DFT-PBEsol predicts that monoclinic Co$_3$CuAu$_5$In$_6$ (Cm) (far pair) has a minimum Cu–Cu separation of 4.981 Å.

DFT-PBEsol gives VFe5Pd2 (I4/mmm) (remark: doubtful) a total magnetic moment per atom of 1.32 μ_B/atom.

DFT (r2SCAN) predicts that Ba2TaRuO6 (Cmmm) has an electronic density of states near the Fermi level (within about 0.4 eV) of 0.154 states/eV per atom, a spin polarization near the Fermi level of -48.46 % and a maximum local spin moment of 0.652 μ_B.

As measured, Ta2O5 (phase not stated) has an electron affinity of 3.3 eV. hybrid DFT (HSE06) gives the (001) face of B-ditantalum pentoxide (8.0 Å film) an EA of 5.08 eV.

r²SCAN-L gives Se incorporated on the S sublattice (SeS) (site 4 of 4) in trigonal Nb$_6$InS$_8$ (P3) (12.5% Se) an electronic density of states near the Fermi level (within about 0.4 eV) of 0.322 states/eV per atom.

HSEsol predicts that the (001) face of monoclinic CoNi$_2$Se$_4$ (C2/m) (15.9 Å film) has an electronic density of states near the Fermi level (within about 0.2 eV) of 0.484 states/eV per atom.

HISS predicts that the (100) surface of FePd6Zn5 (C2/m) (13.0 Å film) has a total magnetic moment per atom of 0.33 μ_B/atom.

HISS predicts that the (110) face of cubic ScRuNiZn (F$\bar{4}$3m) (6.4 Å film) has a work function φ of 4.18 eV.